- dissociative attachment process e + CBrI2 → I + CBrI⁻ in the gas phase: CCSD(T)//ωB97X-D3(BJ) (remark: not checked against measurements) thermochemical threshold energy at 0 K -0.33 eV
- gas-phase dissociative electron attachment e⁻ + CH2=CMeCOOMe → CH3C(CH2)CO⁻ + OCH3, parent molecule: methyl methacrylate: r2SCAN-D4//ωB97X-D3(BJ) (remark: not checked against measurements; a ground state's spin is unsure) thermochemical threshold energy at 0 K 3.66 eV
- electron-impact cracking of ZrFCl gas to ZrF⁺ + Cl + 2e⁻: r2SCAN-D4//ωB97X-D3(BJ) (remark: not checked against measurements) thermochemical threshold energy at 0 K 12.00 eV
- gas-phase ion-pair formation e⁻ + SiMe(OEt) → Si(OEt)⁺ + CH3⁻ + e⁻: r2SCAN-D4//ωB97X-D3(BJ) (remark: not checked against measurements) thermochemical threshold energy at 0 K 9.28 eV